Compound  Symmetry  Functional  Difference between the minimum direct gap and the fundamental gap in PBEsol-1/2 [eV]
zircon (ZrSiO4)  -  PBEsol-1/2  0.27
tetragonal ordered BeGe0.5Si0.5P2  I-4  PBEsol-1/2  0.69